Simulation summary

Experiment gives CdTbCsSe3 (Cmcm) a band gap of 2.67 eV (single crystal, (010) face). DD-r²SCANH gives orthorhombic CdTbCsSe3 in Cmcm (at the r2SCAN+rVV10 geometry) (remark: 4f levels left out) a calculated minimum vertical gap between the valence and conduction bands of 3.77 eV.
r²SCAN0 gives orthorhombic SrB4O7 (strontium tetraborate) in Pmn21 a calculated minimum vertical gap between the valence and conduction bands of 10.88 eV.